DFT results

- otherwise pristine InP(001)-2×4 in the mixed-dimer model, reaction CH3* → CH3(g) (desorption of a radical) at a surface In atom, next to an unterminated P atom, 2.77 nm² supercell: r²SCAN+rVV10 (remark: not checked against measurements) E_des 1.11 eV
- bare Ru(0001), 1,3-dimethylimidazol-2-ylidene adsorbed, 1.01 nm² cell: r²SCAN+rVV10 shortest N–Ru distance between the molecule and the surface (N in the molecule, Ru in the surface) 2.07 Å, shortest C–Ru distance between the molecule and the surface (C in the molecule, Ru in the surface) 2.12 Å, Δd_max(N–C)/d_0 upon adsorption 7 %, adsorbate net charge from Bader analysis -0.50 e
- an isolated pair of neutral Ge and Ba atoms, lowest electronic state found, relative to the separate atoms: scalar-relativistic ωB97M-V (remark: not checked against measurements) E_int at R = 0.7 Å 849.1 eV, E_int at R = 0.8 Å 513.2 eV, E_int at R = 0.9 Å 317.5 eV, E_int at R = 1 Å 204.8 eV, E_int at R = 1.1 Å 136.6 eV, E_int at R = 1.2 Å 92.80 eV
- Mo(C6H6)2 on hydroxylated monoclinic ZrO2(-111) with 4.5 bridging OH per nm², molecular adsorption, coverage 0.75 nm⁻²: HSE06-D3//r²SCAN+rVV10 (remark: not checked against measurements) adsorption energy (negative if bound) -1.14 eV
- wurtzite AlN with 25% Zn and 25% Zr on the cation sublattice, unstressed, one Al24Zn12Zr12N48 SQS, +P to −P along the lowest unconstrained path located, 48 f.u. switched: DFT (PBEsol) (remark: not checked against measurements) switching barrier E_b 56.0 meV per formula unit
- the aqueous reaction HCl + Al(OH)2(NHAl(OH)2(H2O))(H2O) → Al(OH)2(NH2)(H2O) + AlCl(OH)2(H2O), undissociated molecules at 1 mol/L in pure water, no explicit solvent: ωB97M-V/C-PCM//B3LYP-D4 (remark: checked against only a few measurements) reaction free energy at 25 °C -64.3 kJ/mol
- SiO2 (amorphous, OH coverage 4.1 nm⁻²), reaction O-H* + SiMe(OMe)3 → O-SiMe(OMe)2* + MeOH (first ligand exchange), 1.45 nm² surface cell: r²SCAN+rVV10 (remark: this method missed its lab check on barriers; one patch of a glass that a learned potential made) activation energy from the adsorbed state 1.28 eV, transition state energy E_TS referenced to the non-interacting reactants 0.02 eV, backward activation energy from the adsorbed product complex 1.21 eV, effective activation barrier E_eff (maximum height of any state above any preceding state, desorption included) 1.28 eV
- bare W(110), Cl atom (bonded to Si, and to W of the surface) of intact adsorbed SiMe3Cl, coverage 0.88 per nm²: r²SCAN ΔSCF on r²SCAN+rVV10 geometries (remark: its lab check passed, but had no case like this; at best metastable, as a reacted form is lower) Cl 2p3/2 XPS peak position on a Fermi-referenced binding-energy scale calibrated with one measured line 199.94 eV
- cleavage of the Ga–P bond by HBr in water for the GaCl2(H2O)-PH2 cluster model of GaP, with 3 extra waters treated explicitly, 1 mol L⁻¹ preassembled etchant, metal first coordinates the incoming group: ωB97M-V/SMD//B3LYP-D4 (remark: this method missed its lab check; includes the metal's uptake of water; the metal may hold too few waters) complexation free energy at 25 °C (reactant complex minus separated reactants) 13.3 kJ/mol, relative Gibbs free energy of transition state 1 (H transfer, 25 °C, separated reactants = 0) 43.0 kJ/mol, Gibbs energy of the first intermediate relative to the separated reactants (with the bond whole and no new group other than water on the metal, 25 °C) 10.0 kJ/mol, ΔG(separated reactants → transition state 2) for forming the Ga–Br bond at 25 °C 15.5 kJ/mol, free energy of intermediate 2, with the bond unbroken and a new non-aqua ligand on the metal centre, relative to the isolated reactants at 25 °C -10.2 kJ/mol, ΔG(separated reactants → product complex) at 25 °C -28.4 kJ/mol
- a free-standing (011) film of 8 cation layers cut from monoclinic (P21/c) HfO2, with 1 × (O replaced by NH) on each face per 37 Å² cell: one-shot HSE06 on r²SCAN+rVV10 orbitals and geometries (remark: not checked against measurements) surface energy per unit area (mean of both faces, relative to the crystal and free NH3 and H2O at 0 K) 2.0 J/m2, E − E_ref (ref.: bulk monoclinic P21/c with isolated NH3 and H2O at 0 K) 586.6 meV per cation, E(products) − E(reactants) per O replaced by NH when the bare slab reacts with NH3 and liberates H2O 0.937 eV
- pristine Cu(111), reaction HfCl4 → HfCl3* + Cl* at a full inhibitor layer of butyl(dimethylamino)dimethylsilane (bound by SiMe2(nBu)(NMe2) → SiC8H20N* + ½ H2; 1.3 per nm²), 1.48 nm² slab cell, gas phase at 10 Pa: transition-state theory on rev-vdW-DF2//r²SCAN+rVV10 (remark: not checked against measurements; from a constrained structure, not a true saddle; the product can fall back, so it assumes a further step that takes 1 s; the top may be a constrained point on the way into the layer; with estimated vibrations) log10 of the site-normalized net reaction rate in s⁻¹ at 150 °C, with competing channels neglected -7.2, log10 of the site-normalized net reaction rate in s⁻¹ at 250 °C, with competing channels neglected -8.2, log10 of the site-normalized net reaction rate in s⁻¹ at 350 °C, with competing channels neglected -8.8
- sublimation 1/2 Ga2(tBu)4(CH5N2)2(s) → GaC9H23N2(g) (CH5N2 has SMILES CN[NH-]), molecular crystal in the P21/c structure, primitive cell of 4 formula units: PBE0-D4//rev-vdW-DF2 (remark: the same calculation in rev-vdW-DF2 missed its lab check on differences between like compounds) static sublimation energy without vibrational contributions 145.5 kJ/mol, ΔH_sub(298 K) estimated as ΔE_static − 2RT 140.6 kJ/mol
- decomposition of adsorbed CH2C to adsorbed CH2 and adsorbed atomic carbon on Hf/N-terminated HfN(100): harmonic transition-state theory on RPBE//rev-vdW-DF2 (remark: the program warned about an electronic state; the barrier may be too low, as DFT didn't follow the whole path) lg(k_fwd/s⁻¹) at 200 °C -4.4, lg(k_fwd/s⁻¹) at 300 °C -1.4, lg(k_fwd/s⁻¹) at 400 °C 0.8, log10 of the reverse reaction rate per site in s⁻¹ at unit coverages and 300 °C 4.6
- Si(111) with an overlayer of Si3N4, Si atom (bonded to 4 N at 1.69 to 1.76 Å; 5.3 Å into the amorphous Si3N4 from the interface) in a stack: PBEsol ΔSCF on HSE06 geometries (remark: atoms' shifts narrowly missed their lab check; one small model of the interface; the frozen core made Si's shifts 12% too large in test molecules; includes this model's interface dipole) Si 2p binding energy shift relative to the average inside the Si layer 2.05 eV, initial-state (IS) term of the Si 2p core-level shift (CLS) with the mean line inside the Si taken as zero 0.77 eV, electronic relaxation contribution to the Si 2p BE shift from the average over interior atoms of the silicon layer 1.28 eV
- CoSi2 [Fm-3m], Ti migration by the interstitial mechanism: r2SCAN meta-GGA Bader atomic charge of titanium in the transition-state configuration 1.16 e, m_Ti at the TS 0.0 μB, transition-state relaxation volume 14.9 Å³, minimum Ti-Si distance at the transition state 2.34 Å, minimum Ti-Co distance at the transition state 2.83 Å
- F on O's site in amorphous In-Ga-Zn oxide (In:Ga:Zn = 10:1:1), at an O site originally bonded to Zn at 2.03 Å, In at 2.13 Å, In at 2.16 Å, In at 2.37 Å: DD-PBE0 (remark: a learned potential made the glass; not checked against measurements; one site in one model) reaction energy for filling the oxygen vacancy with ½F2 (charge state 0 → +1, Fermi level at the CBM, negative if favorable) -3.96 eV, reaction energy for filling the oxygen vacancy with ½F2 (charge state +2 → +1, Fermi level at the CBM, negative if favorable) -4.04 eV
- reaction SiH4* + Cl* → SiH3* + HCl* on Co/Si-terminated CoSi(100) precovered with 8.5 Cl per nm², 1.17 nm² surface supercell: harmonic transition-state theory on rev-vdW-DF2 (remark: this method missed its lab check on clean surfaces' barriers; the surface itself rearranges; the barrier may be too high, as the path starts above the reactants' lowest state; the layer rearranges into a higher form than its reference, and a lower one may exist) log10 of the reverse reaction rate per site in s⁻¹ at unit coverages and 300 °C -7.1
- reaction Ir(C2H4)2(Cp)* + H* → Ir(C2H4)2* + CpH* on Ir(211): optB88-vdW//rev-vdW-DF2 (remark: this method puts whole depositions too far uphill) reaction energy for separately adsorbed reactants and products -1.81 eV
- interstitial molecular H2 in low-density amorphous InGaZnO4 (ρ = 4.75 g/cm³), mean over positions adjacent to cavities, electron chemical potential at the CBM, measured from H2 gas: r2SCAN meta-GGA (remark: a learned potential made the glass; not checked against measurements) defect formation energy for undissociated H2 at charge 0 -0.13 eV
- WOF4 + H2O → W(OH)2F4 (addition, gas phase): ωB97X-D3(BJ) H···O separation in the product after cleavage of this bond 3.64 Å, MBO of the broken H–O bond in the product 0.00, r(W–O) for the bond formed in the product 1.84 Å, W–O Mayer bond order in the product (new bond) 1.26, r(H–O) for the bond formed in the product 0.96 Å, H–O Mayer bond order in the product (new bond) 0.93
- wurtzite GaN with 8.33% Zn and 8.33% Si on the cation sublattice, single-domain, fully relaxed Ga40Zn4Si4N48 supercell, one special quasi-random structure: r²SCAN+rVV10 electronic (clamped-ion) part of the piezoelectric coefficient e33 -0.85 C/m2, e33 (internal-strain contribution) 1.60 C/m2, clamped-ion component C33 of the elastic tensor 472 GPa
- gaseous IF⁺, doublet, cation of: iodine monofluoride: ωB97X-D3(BJ) zero-point vibrational energy (ZPVE) 0.046 eV, vibrational frequency (harmonic) 747 cm-1
- H_i defect in amorphous In-Ga oxide, cation ratio In:Ga = 1:1, 180-atom supercell, sample 1: HSE06 + transition-state theory with r²SCAN prefactors (remark: a learned potential made the glass; the activation energy is too high, to judge by measurements) base-10 logarithm of the defect diffusivity in cm²/s at 100 °C in the +1 charge state -20.3, base-10 logarithm of the defect diffusivity in cm²/s at 200 °C in the +1 charge state -16.4, base-10 logarithm of the defect diffusivity in cm²/s at 300 °C in the +1 charge state -13.7, base-10 logarithm of the defect diffusivity in cm²/s at 400 °C in the +1 charge state -11.9
- amorphous In-Ga-Zn-O (In:Ga:Zn = 2:1:2), H atom (neighbours Zn at 1.86 Å (which has 3 O), In at 1.93 Å (5 O), In at 2.23 Å (5 O); nearest O at 2.35 and 2.56 Å) at an O vacancy holding one H (charge 0; as H on metal; the missing O was bonded to 2 In and 2 Zn; nearest metals Zn at 1.9 Å, In at 2.1 Å, In at 2.3 Å, Zn at 2.4 Å and Ga at 2.7 Å): LAK on r²SCAN geometries (remark: a learned potential made the glass; it may ionize in a larger cell; this form is never the stable one in HSE06) s-like net spin within the atom's PAW radius -0.001 electrons